Calculated properties

## Sn3GeO4 (space group Cm)
DFT-LDA results
conduction-band effective mass: 0.33 m_e

## ZnSnO2 (space group P4/nmm)
DFT-LDA results
conduction-band effective mass: 0.36 m_e

## ZnSnO3 (space group R3c), +3% isotropic strain within the (0001) plane
DFT-LDA results
conduction-band effective mass: 0.14 m_e

## rocksalt KCl
optB88-vdW results
conduction-band effective mass: 0.45 m_e
experimental value: electron mass = 0.92 m_e (rock salt, polaron mass)

## RbAgO (space group I4/mmm), -1.5% biaxial strain in the (100) plane
GGA-PBEsol results
conduction-band effective mass: 0.48 m_e

## Sr2ZrTiO6 (space group P4/mmm)
GGA-PBEsol results
remark: doubtful
conduction-band effective mass: 0.65 m_e

## Sn5S3Se7 (space group Cm), +1.6% biaxial strain in the (010) plane
PBE+D3(BJ) results
remark: doubtful: the k-points may have missed a band edge, or a crossing of bands
conduction-band effective mass: 0.32 m_e

## cubic perovskite LaAlO3, uniaxially strained by -3% along [110]
PBE+D4 results
conduction-band effective mass: 0.53 m_e

## YSc2AlN4 (space group I4/mmm), uniaxial [100] strain of +3%, laterally clamped
GGA-PBEsol results
remark: doubtful: the gap is so narrow that the bands may be inverted
conduction-band effective mass: 0.24 m_e

## Hf2ZrTiO8 (space group Cm)
GLLB-SC results
conduction-band effective mass: 1.62 m_e

## SnGe3Br8 (space group P-6m2)
GGA-PBE results
conduction-band effective mass: 1.11 m_e

## BaPb2Sn3O9 (space group P4/mmm)
GGA-PBEsol results
conduction-band effective mass: 0.18 m_e

## ordered Cd0.2Zn0.8Se (space group R3m), -0.5% isotropic strain within the (0001) plane
GGA-PBEsol results
conduction-band effective mass: 0.08 m_e

## Mn2SeSO8 (space group Amm2)
GGA-PBEsol results
conduction-band effective mass: 1.25 m_e

## Sn2BiTaO6 (space group Pmm2)
mBJ results
conduction-band effective mass: 1.03 m_e

## YIn2N3 (space group C2/c), -1.5% isotropic strain within the (001) plane
GGA-PBEsol results
conduction-band effective mass: 0.15 m_e